Computed values

monoclinic ordered Bi2S2.5Se0.5 [C2/m] was studied in SCAN, where its computed band gap equals 0.72 eV.
Within HSE06, a (110) slab of cubic intermetallic ScHfIrPd [F-43m] (11.5 Å thick) is found to have a computed band gap of 0.00 eV.
A nanosheet of triclinic indium selenide InSe3 [P1] (number of layers: 1) was studied in optB88-vdW, where its computed band gap equals 0.87 eV.
Within HSE12, hexagonal barium nickel silicide BaNi2Si [P63/mmc] is found to have a computed band gap of 0.00 eV.